Calculated properties

| compound | symmetry | case | theory | V/N [Å^3/atom] |
|---|---|---|---|---|
| LaIn$_{2}$BiSe$_{4}$ | P2/m, #10 | biaxially strained by -1.2% in the (010) plane | r2SCAN | 30.1 |
| Fe9CoPt2 | C2/m | +4.5% biaxial strain in the (001) plane | PBEsol | 12.7 |
| IrCu$_{2}$Al$_{4}$ | Cmmm, #65 | under an applied pressure of 3 GPa | r2SCAN | 14.1 |
| Zr$_{2}$Ta$_{3}$NbN$_{2}$ | P4mm, #99 | biaxially strained by +1.6% in the (001) plane | r2SCAN | 15.7 |